ZrSn$_{2}$S$_{5}$Se (space group P3m1, no. 156)
functional: HSE06+D3(BJ)
calculated energy band gap: 1.27 eV

CsRb$_{2}$YI$_{6}$ (space group R3, no. 146)
functional: PBEsol
calculated energy band gap: 3.59 eV

La$_{2}$NiN$_{2}$ (space group I4/mmm, no. 139)
functional: r2SCAN
DOS within ~0.2 eV of E$_{F}$: 0.230 states/eV per atom

ZnAl$_{2}$TiO$_{6}$ (space group R3, no. 146)
functional: LDA+U
ε$_{s}$: 15.8